First-principles data

According to MS0, the (001) surface of SrIr4In6 (space group I-42m) (10.0 Å film) (remark: doubtful: it includes the strain energy of another functional's geometry) has a specific surface energy of 1.45 J/m^2.
According to r2SCAN+SOC, the (11-20) surface of Zr2GaC (space group R3m) (4.9 Å film) (remark: doubtful: it includes the strain energy of another functional's geometry) has a specific surface energy of 2.02 J/m^2.
At the EAM (force field) level, the (001) surface of Co2Pd3Ni4 (space group C2/m) (16.5 Å film) shows a specific surface energy of 1.75 J/m^2.
According to DFT-PBEsol, the (001) CaGe4In2Ir4 surface (space group I-42m, no. 121) (13.1 Å thick film) has a specific surface energy of 1.81 J/m^2.
At the DFT-r2SCAN level, the (001) Fe2Pd5 surface (space group C2/c, no. 15) (10.5 Å thick film) (remark: doubtful: it includes the strain energy of another functional's geometry) shows a specific surface energy of 1.81 J/m^2.
According to DFT-r2SCAN, the (100) Au7Pd5 surface (space group C2/m, no. 12) (12.8 Å thick film) has a specific surface energy of 1.38 J/m^2.
According to HSEsol, the (100) surface of SrPdAuSn2 (space group P4/nmm) (9.3 Å film) (remark: doubtful: it includes the strain energy of another functional's geometry) has a specific surface energy of 0.88 J/m^2.
At the TM level, the (110) surface of In2GaTe3 (space group I4/mmm) (12.1 Å film) (remark: doubtful: it includes the strain energy of another functional's geometry) shows a specific surface energy of 0.28 J/m^2.
According to DFT-HSE06, the (100) surface of Ir5Pt (space group Cmmm) (7.7 Å film) (remark: doubtful: it includes the strain energy of another functional's geometry) has a specific surface energy of 3.20 J/m^2.
At the SG4 level, the (010) Ba2PdSr surface (space group Immm, no. 71) (9.1 Å thick film) (remark: doubtful: it includes the strain energy of another functional's geometry) shows a specific surface energy of 0.41 J/m^2.
At the DFT-PBEsol level, the (110) surface of Al2GeS (space group I-42d) (5.9 Å film) shows a specific surface energy of 0.74 J/m^2.
At the CHGNet 0.3.0 (machine-learned potential) level, the (10-10) surface of NaTl2CrCl6 (space group P-3m1) (17.9 Å film) shows a specific surface energy of 0.04 J/m^2.
At the DFT (LDA) level, the (110) CrN3TiZr surface (space group I4mm, no. 107) (8.7 Å thick film) (remark: doubtful: it includes the strain energy of another functional's geometry) shows a specific surface energy of 1.61 J/m^2.
According to DFT-PBEsol, the (11-20) surface of MgZn3S3Se (space group P3m1) (9.7 Å film) has a specific surface energy of 0.48 J/m^2.
According to MACE-MPA-0 (machine-learned potential), the (100) surface of TiGeO4 (space group C2/m) (4.7 Å film) has a specific surface energy of 1.09 J/m^2.
At the OFR2 level, the (11-20) AlFeMnMoV surface (space group R3m, no. 160) (8.1 Å thick film) (remark: doubtful: it includes the strain energy of another functional's geometry) shows a specific surface energy of 2.81 J/m^2.
According to vdW-DF, the (11-20) Na2Se4TaV surface (space group P-6m2, no. 187) (6.9 Å thick film) (remark: doubtful: it includes the strain energy of another functional's geometry) has a specific surface energy of 0.71 J/m^2.
At the DFT-r2SCAN level, the (100) surface of CaPdPtGe2 (space group P4/nmm) (6.5 Å film) shows a specific surface energy of 1.03 J/m^2.
At the LDA+U level, the (0001) surface plane of americium trichloride (AmCl3) (space group P63/m, no. 176) (8.2 Å thick film) shows a specific surface energy of 0.34 J/m^2.
According to DFT-PBEsol, the (110) surface of Ra2SrPtO6 (space group Fm-3m) (6.1 Å film) has a specific surface energy of 0.88 J/m^2.
According to WC, the (11-20) surface of KVSe2 (space group P63/mmc) (6.9 Å film) (remark: doubtful: it includes the strain energy of another functional's geometry) has a specific surface energy of 0.45 J/m^2.
According to WC, the (10-10) Mo3Nb2W4 surface (space group P-3m1, no. 164) (7.8 Å thick film) (remark: doubtful: it includes the strain energy of another functional's geometry) has a specific surface energy of 3.40 J/m^2.
According to DFT-HSE06, the (001) In2IrSr surface (space group Cmcm, no. 63) (8.0 Å thick film) (remark: doubtful: it includes the strain energy of another functional's geometry) has a specific surface energy of 0.90 J/m^2.
According to MACE-MPA-0 (machine-learned potential), the (110) Al4Fe5Ga surface (space group P4/mmm, no. 123) (8.1 Å thick film) has a specific surface energy of 1.58 J/m^2.